rhombohedral thallium bismuth selenide (TlBiSe2) (space group R-3m, #166) (-1% biaxial strain in the (0001) plane) was studied in GGA-PBEsol, where its strain perpendicular to the (0001) plane equals 1.150 %.
trigonal zirconium ditelluride (ZrTe2) (space group P-3m1, #164) (+1% biaxial strain in the (0001) plane) was studied in PBE+D3(BJ), where its strain perpendicular to the (0001) plane equals -0.484 %.
Within GGA-PBEsol, rhombohedral LaBiAl2O6 (space group R32, #155) (+1% biaxial strain in the (0001) plane) is found to have a strain perpendicular to the (0001) plane of -0.515 %.
Within GGA-PBEsol, hexagonal diamond silicon (space group P6_3/mmc, #194) (+3% biaxial strain in the (0001) plane) is found to have a strain perpendicular to the (0001) plane of -0.966 %.
rhombohedral Cd2I3Cl (space group R-3m, #166) (-0.8% biaxial strain in the (0001) plane) was studied in PBE+D3(BJ), where its strain perpendicular to the (0001) plane equals 0.618 %.
hexagonal Pd6GeSi2 (space group P-62m, #189) (+2% biaxial strain in the (0001) plane) was studied in r²SCAN, where its strain perpendicular to the (0001) plane equals -3.681 %.
Ga6PN5 (space group P31m) (+1.5% biaxial strain in the (0001) plane) was studied in GGA-PBEsol, where its strain perpendicular to the (0001) plane equals -0.714 %.
rhombohedral Sc2InGaO6 (space group R3, #146) (+1.5% biaxial strain in the (0001) plane) was studied in GGA-PBE, where its strain perpendicular to the (0001) plane equals -1.311 %.
Within GGA-PBEsol, trigonal SnSi7 (space group P3m1, #156) (-2% biaxial strain in the (0001) plane) is found to have a strain perpendicular to the (0001) plane of 0.824 %.
Within GGA-PBEsol, trigonal copper indium diselenide (CuInSe2) (space group P3m1, #156) (+2% biaxial strain in the (0001) plane) is found to have a strain perpendicular to the (0001) plane of -1.259 %.
Within GGA-PBE, rhombohedral Fe2CoMn (space group R3m, #160) (-1% biaxial strain in the (0001) plane) (remark: doubtful) is found to have a strain perpendicular to the (0001) plane of 0.238 %.
Within GGA-PBEsol, trigonal Zr3CN2 (space group P-3m1, #164) (-2% biaxial strain in the (0001) plane) is found to have a strain perpendicular to the (0001) plane of 1.486 %.
Ge2Si2C (space group R3m) (-1% biaxial strain in the (0001) plane) was studied in GGA-PBEsol, where its strain perpendicular to the (0001) plane equals 0.476 %.
Within GGA-PBE, GaAlO3 (space group R3c) (+1.6% biaxial strain in the (0001) plane) is found to have a strain perpendicular to the (0001) plane of -0.908 %.
Within r²SCAN, Nb2CAs MAX phase (space group P63/mmc) (-1.2% biaxial strain in the (0001) plane) is found to have a strain perpendicular to the (0001) plane of 1.060 %.
hexagonal GeSiO4 (space group P6_3, #173) (-0.5% biaxial strain in the (0001) plane) was studied in GGA-PBE, where its strain perpendicular to the (0001) plane equals 0.149 %.
SnSiC2 (space group P63mc) (-1.6% biaxial strain in the (0001) plane) was studied in GGA-PBE, where its strain perpendicular to the (0001) plane equals 0.448 %.
3R-molybdenum diselenide (space group R3m, #160) (+1.5% biaxial strain in the (0001) plane) was studied in PBE+D3(BJ), where its strain perpendicular to the (0001) plane equals -0.918 %.
GaAlAsSb (space group R3m) (-1.5% biaxial strain in the (0001) plane) was studied in GGA-PBEsol, where its strain perpendicular to the (0001) plane equals 0.784 %.
Within GGA-PBEsol, rhombohedral Hf2Ti2C3N (space group R-3m, #166) (-1% biaxial strain in the (0001) plane) is found to have a strain perpendicular to the (0001) plane of 0.525 %.
Within LDA, pyrargyrite silver thioantimonite (space group R3c, #161) (+2.4% biaxial strain in the (0001) plane) is found to have a strain perpendicular to the (0001) plane of -4.315 %.
Within GGA-PBEsol, rhombohedral CdHgSSe (space group R3m, #160) (-4.5% biaxial strain in the (0001) plane) is found to have a strain perpendicular to the (0001) plane of 4.256 %.
trigonal GeSi4C4Sn (space group P3m1, #156) (+0.75% biaxial strain in the (0001) plane) was studied in rev-vdW-DF2, where its strain perpendicular to the (0001) plane equals -0.151 %.
19H-SiC (space group P3m1) (-1.5% biaxial strain in the (0001) plane) was studied in r²SCAN, where its strain perpendicular to the (0001) plane equals 0.264 %.
Within r²SCAN, trigonal WAlN2 (space group P3m1, #156) (+2.4% biaxial strain in the (0001) plane) is found to have a strain perpendicular to the (0001) plane of -1.327 %.
Within r²SCAN, trigonal Cd3Se2Te (space group P3m1, #156) (+2% biaxial strain in the (0001) plane) is found to have a strain perpendicular to the (0001) plane of -1.690 %.
rhombohedral Hf5CN4 (space group R-3m, #166) (+1.5% biaxial strain in the (0001) plane) was studied in GGA-PBE, where its strain perpendicular to the (0001) plane equals -1.081 %.
Within GGA-PBE, trigonal MgCd2O3 (space group P-3m1, #164) (+1% biaxial strain in the (0001) plane) is found to have a strain perpendicular to the (0001) plane of -0.776 %.
hexagonal TaNbN2 (space group P-6, #174) (+3% biaxial strain in the (0001) plane) was studied in GGA-PBEsol, where its strain perpendicular to the (0001) plane equals -1.259 %.
α-quartz silicon dioxide (-1% biaxial strain in the (0001) plane) was studied in GGA-PBE, where its strain perpendicular to the (0001) plane equals 0.178 %.
Within GGA-PBEsol, rhombohedral Ga7P4As3 (space group R3, #146) (+1% biaxial strain in the (0001) plane) is found to have a strain perpendicular to the (0001) plane of -0.453 %.
hexagonal TaWSe4 (space group P-6m2, #187) (+1% biaxial strain in the (0001) plane) was studied in rev-vdW-DF2, where its strain perpendicular to the (0001) plane equals -0.373 %.